First-principles data

Compound	Symmetry	System	Method	Remark	Result
triclinic Ca2V2O7	#2	-	DFT (PBEsol)	-	cell volume per atom 13.0 Å^3/atom
monoclinic ordered Hf0.5Zr0.5O2	#13	-	DFT (r2SCAN)	-	calculated bandgap energy 4.72 eV
CdIn4P4Se	R3m	-	r2SCAN+D3(BJ)	-	electron band mass 0.08 m_0
tetragonal Pd2AgGa	#123	-	DFT (PBEsol)	-	second-order elastic constant C13 140.2 GPa; second-order elastic constant C33 189.6 GPa; second-order elastic constant C44 74.34 GPa; direction-averaged Drude plasma frequency 6.701 eV; free-carrier plasma energy in the ab plane 6.148 eV; c-axis Drude plasma frequency 7.689 eV
tetragonal Au2CdI4	#121	-	DFT (r2SCAN)	-	harmonic average of the effective mass of holes over crystal directions 0.448 m_0
rhombohedral ZnIn2HfO6	#146	-	hybrid DFT (HSE06)	-	calculated minimum direct band gap 4.016 eV
tetragonal SrZn2GaSi	#107	-	LAK	-	D(E) averaged from about 0.2 eV below to about 0.2 eV above E_F 0.230 states/eV per atom
trigonal Mg2BeHg3Te6	#156	-	r2SCAN+SOC	-	formation energy per atom -0.48 eV per atom
tetragonal CoRuAg	#107	-	DFT (PBEsol)	-	formation energy per atom 0.36 eV per atom
LiScRhAs	F-43m	-	PET-MAD-S 1.6 (machine-learned potential)	-	formation energy per atom -0.91 eV per atom
tetragonal SnHg4Se5	#82	-	MACE-MPA-0 (machine-learned potential)	-	lowest zone-centre optic mode frequency (negative when imaginary) 10.98 cm^-1
Rb2KTlI4	P2/m	+1.2% uniaxial strain along [100]	DFT (PBEsol)	without LO-TO splitting	highest optical phonon frequency at Γ 108 cm^-1
orthorhombic SiTe2	#72	-	rVV10	without LO-TO splitting	highest optical phonon frequency at Γ 380 cm^-1
InAsO4	Cmcm	-	DFT (r2SCAN)	-	transverse sound velocity v_t of the polycrystalline aggregate 2.874 km s⁻¹; Debye temperature from elastic constants 403.5 K
NaFe2IO6	R3	-	DFT (r2SCAN)	-	formation energy per atom -1.24 eV per atom
orthorhombic ordered Cd0.25Hg0.5Zn0.25Te0.25S0.75	#38	sheared by +6.75% between the [010] and [001] axes	hybrid DFT (HSE06)	-	calculated bandgap energy 0.86 eV